First-principles data

| formula | symmetry | case | theory | density of electronic states g(E) within roughly 0.4 eV on either side of the Fermi level [states/eV per atom] |
|---|---|---|---|---|
| tetragonal Ni5GeAs | P4/mmm, tetragonal | neutral point defect V_Ni (10-fold site), cell size N_atoms = 28 | DFT-r2SCAN | 0.525 |